Simulation summary

[r2SCAN+rVV10] strontium terbium sulfide SrTb2S4 (Pnma): compression modulus = 60 GPa
[anisotropic Eliashberg theory in r2SCAN] protactinium zirconium nitride PaZr5N6 (C2/m): superconducting transition temperature from anisotropic Eliashberg theory with the r2SCAN functional = 7.2 K
[r²SCAN] copper(I) orthovanadate(110) slab (Pmn21): specific surface energy = 0.37 J/m²
[r²SCAN] ordered Sn0.5Ge0.5Se (R3m): calculated density = 5.59 g/cc, ΔE vs. competing phases = 72 meV atom⁻¹, cohesive energy = 3.32 eV/atom
[r²SCAN] Mg6PN3 (Ia-3): compression modulus = 95 GPa
[r²SCAN] Cu-Be compound CuBe4 (P21/m): enthalpy of formation = -0.05 eV/atom
[r2SCAN+rVV10] Ge3 Se10 Zn4 (I-42d): compression modulus = 43 GPa
[r²SCAN] disodium disilicate (P21): calculated density = 2.47 g/cc, ΔE vs. competing phases = 9 meV atom⁻¹, cohesive energy = 5.57 eV/atom; vs experiment: Na2Si2O5 (amorphous): density = 2.49 g/cm³
[r²SCAN] B15 Be1 Dy4 Mn3 V1 (Pm): calculated density = 7.26 g/cc, ΔE vs. competing phases = 14 meV atom⁻¹, density of states at the Fermi level = 0.13 per eV per atom
[r2SCAN+rVV10] As1 In1 Se2 Ta1 W1 (P3m1) (remark: with spin-orbit coupling): ΔE vs. competing phases = 132 meV atom⁻¹
[r²SCAN] strontium digermanide (I41/amd): compression modulus = 48 GPa
[r²SCAN] Sr-Pd-Cu compound Sr3Pd2Cu (P-3m1): magnetic moment = 0.00 μ_B/atom
[r²SCAN] ordered Hf0.5Zr0.5N (P4/mmm): enthalpy of formation = -1.91 eV/atom
[HSE] Ge2 Sn1 Te3 (P3m1): calculated minimum direct band gap = 0.85 eV
[PBEsol, with HSE06's band energies] rubidium gold bromide Rb3Au2Br (I4/mmm): momentum relaxation time τm for holes = 7 fs, mobility of holes in the c direction for tetragonal, trigonal or hexagonal symmetry = 3 cm² V⁻¹ s⁻¹, hole mobility along the highest-mobility axis (full matrix elements) = 8 cm² V⁻¹ s⁻¹, thermopower magnitude at a hole density of 10¹⁸ cm⁻³ from the same model = 630 uV/K, HSE06 valence-band density-of-states mass = 5.53 mₑ, hole mobility weighted by the density-of-states effective mass to the power 3/2 = 77 cm² V⁻¹ s⁻¹
[r²SCAN] Pb2BiSn2PTe4 (Cm) (remark: without spin-orbit coupling): calculated band gap = 0.35 eV